{"compound": "cubic Al3Zr", "method": "RPBE+SOC", "remark": "doubtful", "Fermi-surface average of vF [10⁵ m/s]": 7.148}
{"compound": "LaBi3", "space_group": "Pm-3m", "method": "PBEsol", "remark": "doubtful", "Fermi-surface average of vF [10⁵ m/s]": 8.177}
{"compound": "B2 MgSc", "space_group": "Pm-3m", "method": "PBE", "remark": "doubtful", "Fermi-surface average of vF [10⁵ m/s]": 3.159}
{"compound": "AgAu2In", "space_group": "P3m1", "method": "r2SCAN", "Fermi-surface average of vF [10⁵ m/s]": 10.73}
{"compound": "CrB-type CaSi", "space_group": "Cmcm", "system": "at 2 GPa", "method": "LDA", "remark": "doubtful", "Fermi-surface average of vF [10⁵ m/s]": 3.418}
{"compound": "L12 Cu3Pd", "space_group": "Pm-3m", "method": "PBE", "remark": "doubtful", "Fermi-surface average of vF [10⁵ m/s]": 6.290}
{"compound": "L12 Al3Sc", "space_group": "Pm-3m", "method": "WC", "remark": "doubtful", "Fermi-surface average of vF [10⁵ m/s]": 7.231}
{"compound": "hcp Re", "system": "under an applied pressure of 2.5 GPa", "method": "rev-vdW-DF2", "remark": "doubtful", "Fermi-surface average of vF [10⁵ m/s]": 5.084}
{"compound": "AgCuSn2", "space_group": "P3m1", "method": "r2SCAN+SOC", "remark": "doubtful", "Fermi-surface average of vF [10⁵ m/s]": 9.473}
{"compound": "L1₂-ordered AgPt3", "method": "PBE+SOC", "Fermi-surface average of vF [10⁵ m/s]": 3.770}
{"compound": "D022 Al3V", "system": "+4.5% strain along [110], no Poisson relaxation", "method": "PBEsol", "Fermi-surface average of vF [10⁵ m/s]": 2.029, "total energy per atom referenced to zero strain [meV per atom]": 24.72, "stress along the uniaxial loading direction (positive for tension) [GPa]": 11.39}
{"compound": "L12 Ni3Si", "system": "+1.6% strain along [111], no Poisson relaxation", "method": "PBE", "Fermi-surface average of vF [10⁵ m/s]": 1.603, "total energy per atom referenced to zero strain [meV per atom]": 3.157, "stress along the uniaxial loading direction (positive for tension) [GPa]": 5.744}
{"compound": "Ga3Ta", "space_group": "I4/mmm", "system": "under biaxial strain of +2.4% in the (001) plane, other dimensions fixed", "method": "r2SCAN", "remark": "doubtful", "Fermi-surface average of vF [10⁵ m/s]": 3.708}
{"compound": "B2 PdCu", "space_group": "Pm-3m", "system": "-1.5% biaxial strain in the (110) plane", "method": "r2SCAN", "Fermi-surface average of vF [10⁵ m/s]": 4.375, "ħω_p (directional average) [eV]": 6.024, "orientationally averaged ρλ figure of merit [10⁻¹⁶ Ω m²]": 9.503, "total energy per atom referenced to zero strain [meV per atom]": 5.783, "direction-averaged in-plane stress σip (positive for tension) [GPa]": -4.863}
{"compound": "Au2CuIn", "space_group": "P3m1", "method": "WC", "Fermi-surface average of vF [10⁵ m/s]": 9.687}
{"compound": "AlCuTi2", "space_group": "P4/mmm", "method": "r2SCAN", "remark": "doubtful", "Fermi-surface average of vF [10⁵ m/s]": 2.577}